MgAl2SiN4 (I-42m), N vacancy | HSE06 | charge-state transition level (2+/3+) referenced to the VBM: 0.64 eV | charge-state transition level (2+/3+) under the CBM: 3.84 eV | charge-state transition level (+/2+) referenced to the VBM: 0.92 eV | charge-state transition level (+/2+) under the CBM: 3.56 eV | charge-state transition level (0/+) referenced to the VBM: 3.93 eV | charge-state transition level (0/+) under the CBM: 0.55 eV
wurtzite-stannite Cu₂HgSiS₄, Ni on the Cu site (Ni_Cu) | r2SCAN with HSE06 band edges | charge-state transition level (0/+) referenced to the VBM: 0.85 eV | charge-state transition level (0/+) under the CBM: 0.78 eV | charge-state transition level (−/0) referenced to the VBM: 1.60 eV | charge-state transition level (−/0) under the CBM: 0.04 eV
RbPt₂S₃ (R3̄m, rhombohedral), missing S atom (v_S) | HSE06 | charge-state transition level (+/2+) referenced to the VBM: 0.04 eV | charge-state transition level (+/2+) under the CBM: 2.13 eV | charge-state transition level (0/+) referenced to the VBM: 0.35 eV | charge-state transition level (0/+) under the CBM: 1.82 eV | charge-state transition level (−/0) referenced to the VBM: 1.92 eV | charge-state transition level (−/0) under the CBM: 0.24 eV
tetradymite-type Bi2Te2Se (R-3m), Pb on Bi's site | DD-RSH-CAM | charge-state transition level (−/0) referenced to the VBM: 0.00 eV | charge-state transition level (−/0) under the CBM: 0.58 eV
CsScMo₂O₈ (P3̄m1, trigonal), O self-interstitial (Oᵢ) | HSE06 | charge-state transition level (2−/−) referenced to the VBM: 3.71 eV | charge-state transition level (2−/−) under the CBM: 1.49 eV
SiAsTe₃ (R3̄, rhombohedral), N on the Te site (N_Te) | r2SCAN+rVV10 with HSE06 band edges | charge-state transition level (−/0) referenced to the VBM: 0.01 eV | charge-state transition level (−/0) under the CBM: 1.02 eV
Th₂S₅ (Pbcn, orthorhombic), As on the S site (As_S), Wyckoff position 8d at (0.1, 0.4, 0.15) | HSE06 (remark: further charges may be stable) | charge-state transition level (0/3+) referenced to the VBM: 0.54 eV | charge-state transition level (0/3+) under the CBM: 2.20 eV | charge-state transition level (−/0) referenced to the VBM: 0.65 eV | charge-state transition level (−/0) under the CBM: 2.09 eV
Ba₂MgAs₂ (Cmc2₁, orthorhombic), missing As atom (v_As), at (0, 0.44, 0.8), Wyckoff 4a | DD-RSH-CAM | charge-state transition level (2+/3+) referenced to the VBM: 0.14 eV | charge-state transition level (2+/3+) under the CBM: 1.45 eV | charge-state transition level (+/2+) referenced to the VBM: 0.80 eV | charge-state transition level (+/2+) under the CBM: 0.80 eV
CdInAsS (R3m), S on As's site | HSE06 | charge-state transition level (0/+) referenced to the VBM: 0.91 eV | charge-state transition level (0/+) under the CBM: 0.00 eV
Al₁₇O₂₁N₃ (P1, triclinic), C on the O site (C_O), at (0.15, 0.9, 0.17), Wyckoff 1a | HSE06 (remark: further charges may be stable) | charge-state transition level (2+/4+) referenced to the VBM: 1.04 eV | charge-state transition level (2+/4+) under the CBM: 4.83 eV | charge-state transition level (+/2+) referenced to the VBM: 1.09 eV | charge-state transition level (+/2+) under the CBM: 4.78 eV | charge-state transition level (0/+) referenced to the VBM: 1.81 eV | charge-state transition level (0/+) under the CBM: 4.06 eV
MgCd₂ZnSe₄ (I4̄, tetragonal), missing Zn atom (v_Zn) | HSE06 (remark: further charges may be stable) | charge-state transition level (0/2+) referenced to the VBM: 0.49 eV | charge-state transition level (0/2+) under the CBM: 1.74 eV | charge-state transition level (2−/0) referenced to the VBM: 1.01 eV | charge-state transition level (2−/0) under the CBM: 1.22 eV
InGa3N4 (Cm), interstitial Ga | r2SCAN with HSE06 band edges (remark: further charges may be stable) | charge-state transition level (2+/3+) referenced to the VBM: 2.02 eV | charge-state transition level (2+/3+) under the CBM: 0.16 eV | charge-state transition level (+/2+) referenced to the VBM: 2.06 eV | charge-state transition level (+/2+) under the CBM: 0.12 eV | charge-state transition level (0/+) referenced to the VBM: 2.16 eV | charge-state transition level (0/+) under the CBM: 0.02 eV
MgPdPt₂O₆ (Cmmm, orthorhombic), interstitial H atom (Hᵢ) | HSE06 (remark: further charges may be stable) | charge-state transition level (0/+) referenced to the VBM: 1.93 eV | charge-state transition level (0/+) under the CBM: 0.24 eV
In3GaO6 (Ia-3), Ga on In's site | r2SCAN with HSE06 band edges (remark: further charges may be stable) | charge-state transition level (0/2+) referenced to the VBM: 0.59 eV | charge-state transition level (0/2+) under the CBM: 2.16 eV
chalcopyrite CdSiAs₂, Al on the Si site (Al_Si) | r2SCAN with HSE06 band edges | charge-state transition level (−/0) referenced to the VBM: 0.02 eV | charge-state transition level (−/0) under the CBM: 1.41 eV
Ba₂TiS₄ (P2₁/m, monoclinic), Ta on the Ti site (Ta_Ti) | r2SCAN+rVV10 with HSE06 band edges (remark: further charges may be stable) | charge-state transition level (0/+) referenced to the VBM: 2.69 eV | charge-state transition level (0/+) under the CBM: 0.61 eV
CdGa₄As₄S (R3m, rhombohedral), Si on the Ga site (Si_Ga), at (0, 0, 0.4), Wyckoff 3a | HSE06 | charge-state transition level (0/+) referenced to the VBM: 1.24 eV | charge-state transition level (0/+) under the CBM: 0.00 eV
beta-Li₃PO₄ (Pmn2₁, orthorhombic), Mn on the Li site (Mn_Li) | HSE06 | charge-state transition level (+/2+) referenced to the VBM: 0.78 eV | charge-state transition level (+/2+) under the CBM: 7.23 eV | charge-state transition level (−/+) referenced to the VBM: 6.20 eV | charge-state transition level (−/+) under the CBM: 1.81 eV | charge-state transition level (2−/−) referenced to the VBM: 7.82 eV | charge-state transition level (2−/−) under the CBM: 0.19 eV
ZnP₂S₆ (C2/c, monoclinic), missing Zn atom (v_Zn) | HSE06 | charge-state transition level (0/2+) referenced to the VBM: 0.82 eV | charge-state transition level (0/2+) under the CBM: 2.22 eV | charge-state transition level (2−/0) referenced to the VBM: 1.28 eV | charge-state transition level (2−/0) under the CBM: 1.76 eV
orthorhombic CaTiO₃, interstitial H atom (Hᵢ) | r2SCAN with HSE06 band edges (remark: By its imaginary polar vibration the perfect crystal would distort at 0 K, and these numbers are for the undistorted form) | charge-state transition level (0/+) referenced to the VBM: 3.92 eV | charge-state transition level (0/+) under the CBM: 0.00 eV
ordered Ga₀.₅Al₀.₅Sb (R3m, rhombohedral), missing Ga atom (v_Ga) | r2SCAN+rVV10 with HSE06 band edges | charge-state transition level (−/0) referenced to the VBM: 0.03 eV | charge-state transition level (−/0) under the CBM: 1.02 eV | charge-state transition level (2−/−) referenced to the VBM: 0.49 eV | charge-state transition level (2−/−) under the CBM: 0.56 eV | charge-state transition level (3−/2−) referenced to the VBM: 0.72 eV | charge-state transition level (3−/2−) under the CBM: 0.33 eV
BaTeS₃ (Pnma, orthorhombic), missing S atom (v_S), Wyckoff position 8d at (0.12, 0.51, 0.84) | r2SCAN+rVV10 with HSE06 band edges (remark: further charges may be stable) | charge-state transition level (+/2+) referenced to the VBM: 0.79 eV | charge-state transition level (+/2+) under the CBM: 1.89 eV | charge-state transition level (0/+) referenced to the VBM: 0.85 eV | charge-state transition level (0/+) under the CBM: 1.83 eV
ordered Sc₀.₂₅Ga₀.₇₅N (Cm, monoclinic), interstitial H atom (Hᵢ) | HSE06 | charge-state transition level (−/+) referenced to the VBM: 2.80 eV | charge-state transition level (−/+) under the CBM: 0.59 eV
GaAl₂Sb₃ (Cc, monoclinic), Sb on the Ga site (Sb_Ga) | r2SCAN+rVV10 with HSE06 band edges (remark: further charges may be stable) | charge-state transition level (+/2+) referenced to the VBM: 0.43 eV | charge-state transition level (+/2+) under the CBM: 1.15 eV | charge-state transition level (0/+) referenced to the VBM: 0.79 eV | charge-state transition level (0/+) under the CBM: 0.79 eV
NbOF3 (Cmcm), Ti on Nb's site | r2SCAN+rVV10 with HSE06 band edges (remark: further charges may be stable) | charge-state transition level (−/0) referenced to the VBM: 1.55 eV | charge-state transition level (−/0) under the CBM: 2.50 eV
h-BN, vacancy-C pair (v_B–C_N) | r2SCAN (remark: C_N–v_B(+1) can rearrange into a lower defect; C_N–v_B can rearrange into a lower defect) | charge-state transition level (−/+) referenced to the VBM: 2.17 eV
Hf₃Ni₄Bi₄ (I4̄2m, tetragonal), Te on the Bi site (Te_Bi), 4c position, (x, y, z) = (0, 0.5, 0) | r2SCAN with HSE06 band edges (remark: further charges may be stable) | charge-state transition level (0/+) referenced to the VBM: 0.55 eV | charge-state transition level (0/+) under the CBM: 0.01 eV
anatase TiO₂, Sr on the Ti site (Sr_Ti) | DD-RSH-CAM (remark: further charges may be stable) | charge-state transition level (−/0) referenced to the VBM: 2.07 eV | charge-state transition level (−/0) under the CBM: 2.57 eV | charge-state transition level (2−/−) referenced to the VBM: 2.18 eV | charge-state transition level (2−/−) under the CBM: 2.46 eV
LiBeN (P2₁/c, monoclinic), Si on the N site (Si_N) | HSE06 | charge-state transition level (−/0) referenced to the VBM: 2.37 eV | charge-state transition level (−/0) under the CBM: 1.53 eV
SiC (P63mc), P on C's site, site 2a at 0 0 0.3 | r2SCAN with HSE06 band edges (remark: further charges may be stable) | charge-state transition level (0/+) referenced to the VBM: 2.80 eV | charge-state transition level (0/+) under the CBM: 0.07 eV; vs measured: SiC (6H, P63mc): defect level below the conduction band = 0.135 eV (for P, donor), defect level below the conduction band = 130 meV, or 0.13 eV (for P, donor, cubic site)
SrLa₂S₂F₄ (I4/mmm, tetragonal), missing S atom (v_S) | r2SCAN with HSE06 band edges (remark: further charges may be stable) | charge-state transition level (+/2+) referenced to the VBM: 2.11 eV | charge-state transition level (+/2+) under the CBM: 0.64 eV
Sc2TeS2 (Immm), F on Te's site | DD-RSH-CAM (remark: further charges may be stable) | charge-state transition level (0/+) referenced to the VBM: 1.74 eV | charge-state transition level (0/+) under the CBM: 0.03 eV